Computed values

cubic CoSi2 [Fm-3m, no. 225], bound Ar–vacancy pair, with the vacancy on the Co site,
functional: RPBE on rescaled r2SCAN geometries
remark: not checked against measurements
log10 of the vacancy-to-host-atom ratio at which half of the argon is trapped at 100 °C: -19.7
log10 of the vacancy-to-host-atom ratio at which half of the argon is trapped at 400 °C: -10.7
log10 of the vacancy-to-host-atom ratio at which half of the argon is trapped at 800 °C: -6.6

TiAl [P4/mmm], Ar trapped at a vacancy of Ti
functional: PBEsol on rescaled r2SCAN geometries
remark: not checked against measurements; run without spin, though r2SCAN would give the crystal moments
log10 of the vacancy-to-host-atom ratio at which half of the argon is trapped at 100 °C: -53.4
log10 of the vacancy-to-host-atom ratio at which half of the argon is trapped at 400 °C: -30.0
log10 of the vacancy-to-host-atom ratio at which half of the argon is trapped at 800 °C: -19.2

trigonal Ta2N [P-31m, no. 162], bound Ar–vacancy pair, with the vacancy on the Ta site,
functional: DFT (r2SCAN)
remark: not checked against measurements; the lowest interstitial has a host atom off its site, which may take a high barrier to reach; in the undisturbed crystal it would dissolve less, bind to vacancies more strongly and perhaps move faster
log10 of the vacancy-to-host-atom ratio at which half of the argon is trapped at 100 °C: -86.4
log10 of the vacancy-to-host-atom ratio at which half of the argon is trapped at 400 °C: -48.0
log10 of the vacancy-to-host-atom ratio at which half of the argon is trapped at 800 °C: -30.2